Computed values

DFT-PBEsol predicts that orthorhombic perovskite sodium magnesium fluoride (uniaxial strain ε = +3% along [100]) has an energy relative to the unstrained structure of 3.100 meV/atom and a σ_uniaxial (tensile > 0) of 3.321 GPa.
PET-OMAD-S (machine-learned potential) gives hexagonal AlBe2Hf2Sb (P-6m2) (-0.8% equibiaxial strain in (0001)) an energy relative to the unstrained structure of 1.213 meV/atom and a direction-averaged in-plane stress σip (positive for tension) of -1.535 GPa.
PET-MAD-S 1.6 (machine-learned potential) gives a nanosheet of Se4SnTi (+2% equibiaxial in-plane strain) an energy relative to the unstrained structure of 7.409 meV/atom and an average in-plane stress σ2D (+ tensile, − compressive) of 1.441 N/m.
GFN1-xTB (tight binding) predicts that rhombohedral Co3NiSi4 (R3) (+2% equibiaxial strain in (11-20)) has an energy relative to the unstrained structure of 6.171 meV/atom and a direction-averaged in-plane stress σip (positive for tension) of 3.975 GPa.
SevenNet-0 (machine-learned potential) predicts that InGa2N3 (R3) (+2.4% biaxial strain in the (0001) plane) has an energy relative to the unstrained structure of 13.64 meV/atom and a direction-averaged in-plane stress σip (positive for tension) of 6.639 GPa.
rev-vdW-DF2 gives hexagonal boron nitride (BN) (P-6m2) (+2% equibiaxial strain in (0001)) an energy relative to the unstrained structure of 22.64 meV/atom and a direction-averaged in-plane stress σip (positive for tension) of 19.62 GPa.
PET-OMAD-S (machine-learned potential) gives trigonal AlGa5In2P8 (P3m1) (uniaxial strain ∥ [1-100]: +3%, transverse dimensions constant) an energy relative to the unstrained structure of 7.463 meV/atom and a σ_uniaxial (tensile > 0) of 3.651 GPa.
DFT-PBE predicts that chalcopyrite copper gallium diselenide (biaxially strained by +3% in the (001) plane, cell otherwise fixed) has an energy relative to the unstrained structure of 15.50 meV/atom and a direction-averaged in-plane stress σip (positive for tension) of 3.424 GPa.
PBE+SOC predicts that rhombohedral PbSSeSn (R3m) (biaxially strained by +1.6% in the (0001) plane, cell otherwise fixed) has an energy relative to the unstrained structure of 4.417 meV/atom and a direction-averaged in-plane stress σip (positive for tension) of 1.569 GPa.
MACE-MPA-0 (machine-learned potential) gives monoclinic Ga2Ni3Sn2 (Cm) (uniaxial strain ∥ [100]: +2%, transverse dimensions constant) an energy relative to the unstrained structure of 2.686 meV/atom and a σ_uniaxial (tensile > 0) of 2.557 GPa.
CHGNet 0.3.0 (machine-learned potential) gives trigonal InN3Sc2 (P-3m1) (+1% equibiaxial strain in (0001)) an energy relative to the unstrained structure of 1.905 meV/atom and a direction-averaged in-plane stress σip (positive for tension) of 2.548 GPa.
GFN1-xTB (tight binding) predicts that trigonal ordered In0.5Ga0.5N (P3m1) (uniaxial strain ε = -2% along [11-20]) has an energy relative to the unstrained structure of 1.987 meV/atom and a σ_uniaxial (tensile > 0) of -2.138 GPa.
PET-OMat-S (machine-learned potential) predicts that trigonal ordered Sn0.375Ge0.625 (P3m1) (-1% equibiaxial strain in (0001)) has an energy relative to the unstrained structure of 2.134 meV/atom and a direction-averaged in-plane stress σip (positive for tension) of -1.196 GPa.
rigid-ion Morse (force field) gives tetragonal ordered Mg0.25Zn0.75O (I-42m) (+1.5% equibiaxial strain in (001)) an energy relative to the unstrained structure of 1.104 meV/atom and a direction-averaged in-plane stress σip (positive for tension) of 0.958 GPa.
DFT (r2SCAN) predicts that tetragonal Ag2AlInTe4 (I-4) (biaxially strained by +1.6% in the (001) plane, cell otherwise fixed) has an energy relative to the unstrained structure of 4.646 meV/atom and a direction-averaged in-plane stress σip (positive for tension) of 1.407 GPa.
DFT-PBEsol predicts that orthorhombic BaCaGa4O8 (Imm2) (+1% equibiaxial strain in (001)) has an energy relative to the unstrained structure of 1.151 meV/atom and a direction-averaged in-plane stress σip (positive for tension) of 1.551 GPa.
PET-MAD-S 1.6 (machine-learned potential) predicts that monoclinic CMo2N2Nb (Pm) (-3.6% equibiaxial strain in (001)) has an energy relative to the unstrained structure of 43.20 meV/atom and a direction-averaged in-plane stress σip (positive for tension) of -17.34 GPa.
PET-OMAD-S (machine-learned potential) gives trigonal MoN2Nb (P-3m1) (uniaxial strain ε = -1% along [0001]) an energy relative to the unstrained structure of 2.015 meV/atom and a σ_uniaxial (tensile > 0) of -6.193 GPa.
SevenNet-l3i5 (machine-learned potential) predicts that monoclinic Au10CdSn (C2) (-0.75% equibiaxial strain in (001)) has an energy relative to the unstrained structure of 0.377 meV/atom and a direction-averaged in-plane stress σip (positive for tension) of -0.405 GPa.
GFN1-xTB (tight binding) gives monoclinic IrNi6PtSi8 (Pm) (-2.4% equibiaxial strain in (001)) (remark: doubtful: it relaxed to a cell whose proportions differ from the given one's by over 8%) an energy relative to the unstrained structure of 6.732 meV/atom and a direction-averaged in-plane stress σip (positive for tension) of -2.852 GPa.
rev-vdW-DF2 predicts that WMo3Te8 (Pmm2) (+2% uniaxial strain along [001], other dimensions held) (remark: doubtful) has an energy relative to the unstrained structure of 3.712 meV/atom.
PET-OMat-S (machine-learned potential) predicts that monoclinic silica (SiO2) (Cc) (uniaxial strain ε = -3.6% along [010]) has an energy relative to the unstrained structure of 3.504 meV/atom and a σ_uniaxial (tensile > 0) of -2.009 GPa.
DFT-PBEsol predicts that Sc2AlN3 (P-3m1) (+2% uniaxial strain along [11-20], other dimensions held) has an energy relative to the unstrained structure of 5.320 meV/atom and a σ_uniaxial (tensile > 0) of 8.438 GPa.
DFT (r2SCAN) gives orthorhombic In2N5Sc2Y (Imm2) (-1% equibiaxial strain in (001)) an energy relative to the unstrained structure of 3.252 meV/atom and a direction-averaged in-plane stress σip (positive for tension) of -4.199 GPa.